Simulation summary

When a neutral Ir-on-Ta antisite defect (Ir_Ta) (12-fold site) in cubic IrTa7 (Pm-3) (32-atom cell, Ir-rich) is calculated with hybrid DFT (HSE06) (remark: doubtful: it includes the strain energy of another functional's geometry), the formation energy is -2.88 eV.